DFT results

[PET-MAD-S 1.6 (machine-learned potential)] rock-salt ZnTe [Fm-3m]: longitudinal wave speed c_L in a polycrystal = 3.791 km s⁻¹, speed of sound (shear waves, polycrystal) = 2.159 km s⁻¹, Debye temperature from elastic constants = 249.3 K; vs experiment: ZnTe (F-43m): longitudinal speed of sound 3.8 km/s (298 K), Debye temperature 223 K
[DFT-PBEsol] monoclinic ordered MgSi₀.₅Ge₀.₅O₃ [Cm]: longitudinal wave speed c_L in a polycrystal = 7.686 km s⁻¹, speed of sound (shear waves, polycrystal) = 4.407 km s⁻¹, Debye temperature from elastic constants = 665.9 K